Computed values

MnBi2Te4 [R-3m] was studied in AM05 (remark: doubtful: it includes the strain energy of another functional's geometry), where its enthalpy of formation equals -0.13 eV/atom. Within DFT-LDA, Li$_{5}$NaCl$_{6}$ [C2/m] is found to have an enthalpy of formation of -2.01 eV/atom.